Calculations on PtO2 (Fd-3m) (temperature: 300, grain: 20) with r²SCAN yield a r2SCAN-BTE phonon thermal conductivity at 300 K, maximised over all directions of 95.15 W/m-K, a κ_L (avg., isotopically pure, 300 K, r2SCAN-BTE) of 99.22 W/m-K, a four-phonon scattering fraction for heat-carrying modes at 300 K from the Boltzmann transport equation with r2SCAN of 5 % and a Λ at κ_cum/κ_L = 0.5 (r2SCAN phonon BTE, 300 K) of 264.1 nm.
Calculations on lithium oxide (Li2O2) (P-62m) (temperature: 300) with r²SCAN yield a r2SCAN-BTE phonon thermal conductivity at 300 K, maximised over all directions of 10.36 W/m-K, a κ_L (avg., isotopically pure, 300 K, r2SCAN-BTE) of 7.99 W/m-K, a four-phonon scattering fraction for heat-carrying modes at 300 K from the Boltzmann transport equation with r2SCAN of 12 % and a Λ at κ_cum/κ_L = 0.5 (r2SCAN phonon BTE, 300 K) of 7.7 nm.
Calculations on Ir2ZnGa intermetallic (Fm-3m) with r²SCAN yield a V/N of 13.6 A^3/atom.
Calculations on strontium magnesium arsenide (Sr2Mg7As6) (P2/m) with r2SCAN+rVV10 yield a crystal density of 3.61 g/cm3, a formation energy with respect to competing phases of 15 meV atom⁻¹ and a cohesive energy of the solid of 3.35 eV/atom.
Calculations on Cu2PSe4 (I-42m) with r²SCAN yield a crystal density of 5.00 g/cm3, a formation energy with respect to competing phases of -7 meV atom⁻¹, a cohesive energy of the solid of 3.22 eV/atom and a Fermi-level density of states of 0.97 per eV per atom.
Calculations on scandium mercury hydride (ScHg4H3) (P3m1) with r2SCAN+rVV10 yield a width of the hyperbolic energy window of 0.00 eV, a C*_ab of 5, a L* of 80, a CIELAB a* of 4, a CIELAB b* of -3 and a solar absorptance of a flat surface of 44 %.
Calculations on Lu2Ir2Ga intermetallic (Immm) with r2SCAN+rVV10, from the Fermi surface yield a ⟨ħω_p⟩ of 3.97 eV.
Calculations on F6MgSi (R-3) with r2SCAN+rVV10 yield a crystal density of 3.21 g/cm3, a formation energy with respect to competing phases of -73 meV atom⁻¹ and a cohesive energy of the solid of 5.14 eV/atom.